{"formula": "Al₃CuMg₃Si₂", "sg": "No. 189", "xc": "r2SCAN meta-GGA", "net spin moment [μB/atom]": 0.00}
{"formula": "GaP₂SrZn", "sg": "No. 166", "xc": "r2SCAN meta-GGA", "density ρ [g/cm3]": 4.40, "E_hull (compound itself excluded from the hull) [meV per atom]": 14}
{"formula": "Hg(OH)F", "sg": "R3m", "xc": "r²SCAN+rVV10", "net spin moment [μB/atom]": 0.00}
{"formula": "shandite-type Ni3Pb2Se2", "sg": "R-3m", "xc": "r2SCAN meta-GGA", "remark": "the magnetic order is undecided", "maximum local moment m_max [μB]": 0.11, "saturation magnetization [T]": 0.03, "magnitude of the spin polarisation of the Fermi-level density of states [%]": 42, "energy gain of the FM state over the most stable alternative spin configuration [meV per magnetic atom]": 1}
{"formula": "BaLaBi", "sg": "I4/mmm", "xc": "r²SCAN+rVV10", "calculated band gap [eV]": 0.00}
{"formula": "B₂Li₂O₁₀Si₃", "sg": "No. 5", "xc": "HSE06 hybrid DFT", "calculated band gap [eV]": 8.14}
{"formula": "Bi₂SnSr", "sg": "No. 123", "xc": "r²SCAN+rVV10, for the best-conducting or the mean polarisation", "lowest plasmon energy for the most conductive or the average polarisation [eV]": 12.59}
{"formula": "Si2SBr2", "sg": "C2/m", "xc": "r²SCAN+rVV10", "formation enthalpy [eV/atom]": -0.60}
{"formula": "Pt₂Se₃Tl", "sg": "No. 166", "xc": "r2SCAN meta-GGA", "ion-clamped dielectric constant": 13.77}
{"formula": "Li3IrH", "sg": "P-6m2", "xc": "r2SCAN meta-GGA", "formation enthalpy [eV/atom]": -0.14}
{"formula": "KNbO₂", "sg": "No. 194", "case": "gap: HSE06, wavelength: 589, thickness: 500", "xc": "r2SCAN meta-GGA", "calculated Kane energy at the minimum direct band gap [eV]": 2.97}
{"formula": "Cs₃Ge₄Pt", "sg": "No. 132", "xc": "r²SCAN+rVV10", "formation enthalpy [eV/atom]": -0.20}